Computed values

uncovered W(110) vs. NH2/NH-terminated amorphous Si3N4 (4.3 and 4.3 per nm² respectively), initial uptake of Si2Cl6 after the inhibitor aniline (100 Pa; a full layer wherever it stays), precursor supplied at 10 Pa by transition-state theory on optB88-vdW//r2SCAN+rVV10 (no better than guessing on published processes) (remark: r2SCAN+rVV10 missed its lab check on sticking probabilities; first steps on ideal surfaces, not a film's selectivity; one patch of a glass that a learned potential made; the limits are for a further step that takes 1 s or no time; the slab has a lower form; this approach missed its lab check on selectivity; uptake on W(110) is rough) -> lower limit of log10 of the uptake rate on W(110) over that on Si3N4 (400 °C) -0.9, lower limit of log10 of the uptake rate on W(110) over that on Si3N4 (550 °C) -3.0, upper limit of log10 of the uptake rate on W(110) over that on Si3N4 (400 °C) 2.1, upper limit of log10 of the uptake rate on W(110) over that on Si3N4 (550 °C) 2.7